Calculated properties

## hexagonal TiNi7 intermetallic (space group P-6m2, hexagonal)
vdW-DF2 results
remark: doubtful: it includes the strain energy of another functional's geometry
ΔE_f: -0.12 eV atom⁻¹